* Y4In2O(001) surface in I4/mmm: r2SCAN surface formation energy 0.8 J m-2
* η-Nb3Ni2Si(100) surface, spin-unpolarized: r2SCAN surface formation energy 2.7 J m-2
* Zr2RuAl3(11-20) surface in P63/mmc: r2SCAN surface formation energy 1.9 J m-2
* Ni2NbAl in Fm-3m, (111) surface, no spin: r2SCAN surface formation energy 2.2 J m-2
* LiGeBO4(101) surface in I-4: r2SCAN (remark: may be polar) surface formation energy 1.2 J m-2
* rock-salt barium telluride(100) surface: r²SCAN+rVV10 surface formation energy 0.4 J m-2
* TiW7 in P4/mmm, (102) surface: r2SCAN surface formation energy 3.7 J m-2
* ZnBe2S3(100) surface in Fdd2: r2SCAN surface formation energy 0.6 J m-2
* Ga3(BN4O12)(NO2)4(NO3)12 in I-4, (110) surface: r²SCAN+rVV10 (remark: may be polar) surface formation energy 0.3 J m-2
* ordered Hf0.5Zr0.5(11-23) surface in P-6m2: LDA surface formation energy 2.1 J m-2
* Li2ReBr6(10-14) surface in R-3: r²SCAN+rVV10 surface formation energy 0.2 J m-2
* spinel Ni3O4(100) surface: r2SCAN surface formation energy 1.2 J m-2
* LiPN2(001) surface in I-42d: r2SCAN (remark: may be polar) surface formation energy 2.6 J m-2
* Sb2Se2S(201) surface in Pnma: r²SCAN+rVV10 surface formation energy 0.3 J m-2
* Sr17Cu18ZnP18(20-1) surface in C2: r2SCAN surface formation energy 0.9 J m-2
* Fe3Pd4(001) surface in C2/m: r2SCAN surface formation energy 1.8 J m-2
* Zr5CuBi3(11-20) surface in P63/mcm: r2SCAN surface formation energy 1.2 J m-2
* Cu2CdSnTeS3(100) surface in Cm: r²SCAN+rVV10 (remark: may be polar) surface formation energy 0.5 J m-2
* Sr2Bi(001) surface in I4/mmm: r2SCAN surface formation energy 0.4 J m-2
* Mo3Zn2N(211) surface in P4132: r²SCAN+rVV10 surface formation energy 2.6 J m-2
* Sc6As5Se(131) surface in C2/m: r2SCAN surface formation energy 0.7 J m-2
* Sc3Ge2(001) surface in P4/mbm: r2SCAN surface formation energy 1.6 J m-2
* CsHgScTe3(132) surface in Cmcm: r²SCAN+rVV10 surface formation energy 0.4 J m-2
* Sc2O2S (scandium oxysulfide) in P63/mmc, (0001) face: r²SCAN+rVV10 surface formation energy 1.2 J m-2